DFT results

Crystal  System  Theory  Remark  ΔG_ads (harmonic approximation, 200 °C, 10 Pa) [eV]  ΔG_ads (harmonic approximation, 300 °C, 10 Pa) [eV]  ΔG_ads (harmonic approximation, 400 °C, 10 Pa) [eV]
AlCl on the Al/Cu-terminated (101) facet of the θ phase of CuAl2  -  optB88-vdW//rev-vdW-DF2  the same calculation in rev-vdW-DF2 missed its lab check on binding energies  -0.64  -0.41  -0.19
cyclo[C(CH2CH3)(SiI3)CHCHCHCH]* on NiSi(010), mixed Ni/Si termination, indexed with b < a < c  -  r²SCAN+rVV10//rev-vdW-DF2  the same calculation in rev-vdW-DF2 missed its lab check on binding energies  -0.88  -0.54  -0.20
atomic I adsorbed on Al-terminated D023-ZrAl3(110)  -  RPBE//rev-vdW-DF2  the same calculation in rev-vdW-DF2 missed its lab check on binding energies  -1.70  -1.50  -1.30
AlI adsorbed on Al-terminated NiAl(100)  -  r²SCAN+rVV10//rev-vdW-DF2  the same calculation in rev-vdW-DF2 missed its lab check on binding energies  -1.94  -1.69  -1.44
AlI on the Al/Cu-terminated η2-CuAl(001) surface, with a the longest and b the shortest cell axis  -  RPBE//rev-vdW-DF2  the same calculation in rev-vdW-DF2 missed its lab check on binding energies  -0.36  -0.11  0.13
Mo(C6H6)2 adsorbed on the (110) facet of tetragonal-phase MoSi2 terminated by molybdenum and silicon  -  r²SCAN+rVV10//rev-vdW-DF2  the same calculation in rev-vdW-DF2 missed its lab check on binding energies  0.27  0.52  0.76
HCHO adspecies on the Al termination of Ni2Al3(10-11)  -  RPBE//rev-vdW-DF2  the same calculation in rev-vdW-DF2 missed its lab check on binding energies  -0.69  -0.43  -0.17
O3 adsorbed on Rh(100)  -  r²SCAN+rVV10//rev-vdW-DF2  the same calculation in rev-vdW-DF2 missed its lab check on binding energies; a stray imaginary mode, so a lower structure may lie near; some starts fell apart, so it may be short-lived  -2.42  -2.18  -1.94
Si(CH3)3(N(C(CH3)(NCH3))(CH3)) adsorbed on Ni(111)  -  rev-vdW-DF2  this method missed its lab check on binding energies  0.22  0.57  0.93
SiF2I2 adsorbed on Co/Si-terminated CoSi2(110)  -  r²SCAN+rVV10//rev-vdW-DF2  the same calculation in rev-vdW-DF2 missed its lab check on binding energies  0.42  0.68  0.94
N2H4 on Ir(100)  -  RPBE//rev-vdW-DF2  the same calculation in rev-vdW-DF2 missed its lab check on binding energies  0.30  0.56  0.82
MeCpH adsorbed on Hf/N-terminated HfN(100)  MeCpH: 1-methylcyclopentadiene  optB88-vdW//rev-vdW-DF2  the same calculation in rev-vdW-DF2 missed its lab check on binding energies  -0.52  -0.23  0.05
TaCp(CO)4 adsorbed on N-terminated ε-TaN(10-11)  -  optB88-vdW//rev-vdW-DF2  the same calculation in rev-vdW-DF2 missed its lab check on binding energies  -2.40  -2.07  -1.74
ring fragment cyclo[CH2CH2CH2CH2CH2CH2] on Si-terminated C49 TiSi2(021), axes a < c < b  -  optB88-vdW//rev-vdW-DF2  the same calculation in rev-vdW-DF2 missed its lab check on binding energies  0.59  0.81  1.02
CO2 adsorbate on the Al/Ru-terminated RuAl(110) facet  -  optB88-vdW//rev-vdW-DF2  the same calculation in rev-vdW-DF2 missed its lab check on binding energies  0.46  0.69  0.92
CH3CH2CH3_ads on platinum (111)  -  rev-vdW-DF2  this method missed its lab check on binding energies  0.64  0.86  1.07